Simulation summary

Crystal & Space group & System & Method & Remark & Result & measured \\
\hline
fcc Ni (110) surface & - & 9.8 Å film & EAM (force field) & - & surface formation energy 1.98 J/m² & Ni (Fm-3m): mean surface energy = 2.28 J/m² (solid-vapor surface) \\
Fe₂Ni (0001) surface & P3̄m1, No. 164 & 7.2 Å film & MEAM (force field) & - & surface formation energy 2.30 J/m² & - \\
AgGaO₂ (112̄0) surface & P3m1, No. 156 & 9.4 Å film & DFT-PBE & doubtful: it includes the strain energy of another functional's geometry & surface formation energy -0.01 J/m² & - \\
2H-SiC (112̄0) surface & P6₃mc, No. 186 & 10.8 Å film, hydrogen-capped & DFT-PBE & - & theoretical smallest valence-to-conduction band gap at the same k-point 2.790 eV & bulk SiC (cubic, F-43m): smallest direct gap = 6.0 eV (300 K) \\
ordered Sn₀.₅Si₀.₅O₂ (100) surface & I4̄, No. 82 & 5.3 Å film & DFT-PBEsol & - & IP 7.74 eV & - \\
Ta2Se3S & P3m1 & neutral S vacancy, 24-atom cell, from the pure elements & PBE+D3(BJ) & - & ΔEf 3.56 eV & - \\
Al₄N₃F₃ (100) surface & C2, No. 5 & 16.4 Å film & DFT (r2SCAN) & - & IP 4.90 eV & - \\
alpha-PbO2-type GeO₂ (001) surface & - & 7.3 Å film & DFT-PBE & - & average nearest-neighbour interatomic distance 1.799 Å; slab thickness between the outermost nuclei 6.828 Å; shortest interatomic contact 1.763 Å & - \\
TiO₂ (112̄0) surface & P6₂22, No. 180 & 6.7 Å film & DFT-PBE & doubtful: it includes the strain energy of another functional's geometry & surface formation energy 0.61 J/m² & TiO2 (rutile, P42/mnm): mean surface energy = 2.2 J/m² (surface enthalpy) \\
TlGaSSe & - & neutral Tl antisite on the Ga site (Tl_{Ga}) in a sheet, 36-atom cell & DFT-PBE & doubtful & IP 5.48 eV & - \\
Cs₅KZnSe₄ & Cc, No. 9 & - & PET-OMat-S (machine-learned potential) & - & shear sound speed (polycrystalline) 1.353 km s⁻¹; Debye temperature ΘD from the average sound velocity 130.3 K & - \\
PtNiCuAl₂ (112̄0) surface & P3m1, No. 156 & 6.1 Å film & DFT-PBE & - & density of states within about 0.2 eV of the Fermi energy 0.454 states/eV per atom & - \\
PbS & P63mc & (11-20) surface, 6.2 Å film & HSE06@PBE & - & conduction band minimum below the vacuum level 3.71 eV & PbS (Fm-3m): electron affinity = 4.6 eV (300 K) \\
Cu₃CdAl₈ & Cmmm, No. 65 & Au-for-Cu substitution (Au_{Cu}) (site 2 of 2), 1 in 6 & RPBE & - & density of states within about 0.4 eV of the Fermi energy 0.267 states/eV per atom & - \\
WP (110) surface & I4₁md, No. 109 & 6.8 Å film & SevenNet-l3i5 (machine-learned potential) & - & surface formation energy 1.83 J/m² & - \\
MgSnN₂ (112̄0) surface & R3m, No. 160 & 8.4 Å film & DFT (LDA) & - & surface formation energy 1.60 J/m² & - \\
ZrPtSi2 & Pmn21 & (100) surface, 8.1 Å film & DFT (LDA) & - & work function 4.37 eV & - \\
ordered Sn₀.₂Si₀.₈ & C2/m, No. 12 & Mg-for-Si substitution (Mg_{Si}) (site 4 of 4), 1 in 24 & r2SCAN0 & doubtful & net spin magnetic moment per cell 0.497 μ_B; maximum atom-resolved spin moment 0.041 μ_B & - \\
CaSb₂ & P2₁/m, No. 11 & Pb-for-Sb substitution (Pb_{Sb}) (6-fold site), 1 in 16 & PET-OMat-S (machine-learned potential) & - & substitution energy 0.29 eV & - \\
LaFePtSi2 & I-4m2 & (100) surface, 8.2 Å film & DFT-PBE & doubtful & density of states within about 0.2 eV of the Fermi energy 0.805 states/eV per atom & - \\
ordered Si₀.₅Ge₀.₃₇₅Sn₀.₁₂₅ & P1, No. 1 & neutral Sn antisite on the Si site (Sn_{Si}) (next to 2 Ge and 2 Si), 32-atom cell & HSE06@PBE & - & theoretical largest energy gap near the Fermi level 0.787 eV; theoretical energy of the lowest unoccupied state relative to the highest occupied state 0.787 eV & - \\
NbSSe & P3m1, No. 156 & sheet, 4 layers & DFT-PBE & - & density of states within about 0.2 eV of the Fermi energy 0.586 states/eV per atom & - \\
ordered KAl₀.₅In₀.₅Te₂ & I4̄2m, No. 121 & - & PBE+D3(BJ) & - & B0 22 GPa & - \\
InGa2AlO6 & R3 & - & DFT-PBEsol & - & conduction-band effective mass 0.25 m_0 & - \\